dielectric-dependent r²SCAN hybrid on r²SCAN geometries gives Mg substituting for Si at the Lomer dislocation in elemental silicon (Si) [#227] (Burgers vector 1/2⟨110⟩, line along ⟨110⟩, glide plane (001), core structure: 5/7 ring, one defect per 15.4 Å of line) (remark: the same calculation in r2SCAN missed its lab check; the crystal between the cell's cores is strongly sheared) a binding energy to the dislocation (positive if they attract, charge -1) of 2.00 eV.
dielectric-dependent r²SCAN hybrid on r²SCAN geometries gives Si_Ga at the Ga core of the 90° Shockley partial dislocation in gallium(III) arsenide (GaAs) [#216] (Burgers vector 1/6⟨112⟩, line along ⟨110⟩, glide plane (111), core structure: glide set, with the double-period reconstruction, one defect per 16.0 Å of line) (remark: the same calculation in r2SCAN missed its lab check in Si; includes the potential of a charged line, which depends on the cell) a binding energy to the dislocation (positive if they attract, charge +1) of 0.72 eV.